| formula | space group | system | method | remark | result |
|---|---|---|---|---|---|
| Li2AuAlAs2 | R3m | neutral Li vacancy (4-fold site), 24-atom cell | GGA-PBEsol | - | DOS within ~0.4 eV of E_F 0.127 states/eV per atom |
| Zr3TaC4 | Pm-3m | - | DFT-LDA | doubtful: it includes the strain energy of another functional's geometry | E_form -0.91 eV atom⁻¹ |
| ordered Sn0.5Ge0.5 | P-3m1 | - | PET-MAD-S 1.6 (machine-learned potential) | - | cell volume per atom 29.5 Å3/atom |
| Ba2ZrSnO6 | P4/mmm | neutral O vacancy (next to 2 Sn), 30-atom cell | r2SCAN meta-GGA | - | average nearest-neighbor outward relaxation at the defect site -0.164 Å; largest displacement of a host atom 0.332 Å |